DFT results

| formula | case | functional | remark | shorter reacting Hf–S bond distance at the saddle point [Å] | longer reacting Hf-S distance at the transition state [Å] | shorter reacting C–Hf bond distance at the saddle point [Å] | longer reacting C-Hf distance at the transition state [Å] |
|---|---|---|---|---|---|---|---|
| amorphous HfO2 with 6.7 OH per nm² | reaction [C4H9S]* + HfCp2Me2 → Me* + [C4H9S]Hf(C5H5)2Me (HfCp2Me2 = bis(cyclopentadienyl)dimethylhafnium) at a full inhibitor layer of butanethiol (bound by BuSH + OH* → C4H9S* + H2O; 3.3 per nm²), 1.19 nm² cell | r2SCAN+rVV10 | an unconfirmed saddle; one patch of a glass that a learned potential made | 2.70 | 2.90 | 2.45 | 2.57 |